Calculated properties

According to DFT (PBE), Ti2W in I4/mmm has a mass per unit volume of 9.28 g/cm³, a cohesive energy Ec of 6.28 eV atom⁻¹ and a total DOS at the Fermi energy of 1.78 per eV per atom.

According to r2SCAN meta-GGA, thorium nitride bromide in P4/nmm, no. 129 has a calculated E_gap of 3.01 eV.

At the HSE06 hybrid DFT level, Li3NaI4 in Pm-3m, no. 221 shows a calculated direct band gap of 5.04 eV, a mass per unit volume of 3.96 g/cm³ and an energy above the lowest-energy combination of other phases of 48 meV atom⁻¹.

At the DFT (PBEsol) level, Pd6As2Te in P-62m shows a calculated E_gap of 0.00 eV.

According to r2SCAN+rVV10, Li5KO3 in P21/m, no. 11 has a mass per unit volume of 2.21 g/cm³, an energy above the lowest-energy combination of other phases of 43 meV atom⁻¹ and a cohesive energy Ec of 3.78 eV atom⁻¹.

At the r2SCAN meta-GGA level, In3Pd2 in P-3m1, no. 164 shows a mass per unit volume of 9.26 g/cm³, an energy above the lowest-energy combination of other phases of -40 meV atom⁻¹, a cohesive energy Ec of 3.63 eV atom⁻¹ and a total DOS at the Fermi energy of 0.27 per eV per atom.

At the BEEF-vdW against the same mixture level, AuCa3N in Pm-3m, no. 221 (compare: mixture) shows a ΔE vs. competing-phase mixture (BEEF-vdW) of 7 meV atom⁻¹.

According to VASP (PBEsol), SnSe, doped with 10^17.5 cm⁻³ Na, grown at 300 °C with anion share 1 has a log10 of the free hole concentration p in cm⁻³ of 19.51 and a supersaturation in energy terms of -0.470 eV.

At the r2SCAN+rVV10 level, the (100) surface plane of Sn2Ca2Cs5Cl13 in I4mm, no. 107 shows a surface formation energy of 0.22 J/m^2.

According to r2SCAN+rVV10, the (101) surface of K2HoCl5 in Pnma has an adsorption energy of CO calculated with this run's functional of -0.33 eV.

At the r2SCAN+rVV10 level, the (001) surface plane of Ir2CaGe2 in I4/mmm, no. 139 shows a surface formation energy of 1.25 J/m^2.

At the r2SCAN+rVV10 level, YSbTe in I4/mmm, no. 139 shows a calculated E_gap of 0.00 eV.

At the HSE (33% exact exchange) defect energies in mass action level, zinc-doped GaSb containing 14 mol% AlSb, with a dopant concentration of 10^19.8 cm⁻³, after growth in 10^−1 bar of hydrogen at 700 °C and anion share 0.9 followed by annealing at 400 °C shows a log10 of the free hole concentration p in cm⁻³ of 19.80, a log₁₀ of the solubility C_sol in cm⁻³ of 20.57 and a supersaturation in energy terms of -0.398 eV.

At the r2SCAN+rVV10 level, Ca2P2S6 in P21/c, no. 14 shows a calculated E_gap of 3.47 eV.

According to HSE06 hybrid DFT, NaCl-type baria has an average volume per atom of 21.2 Å³/atom.

At the HSE06+D3 level, scandium oxyiodide in R-3m, no. 166 shows a calculated direct band gap of 2.79 eV, a mass per unit volume of 5.37 g/cm³ and an energy above the lowest-energy combination of other phases of 76 meV atom⁻¹.